GeBiSbTe4 (Cm)
functional: r2SCAN+rVV10
remark: doubtful: it includes the strain energy of another functional's geometry
mixing energy relative to GeSb2Te4 and GeBi2Te4 in the R3m structure: 1.390 meV/atom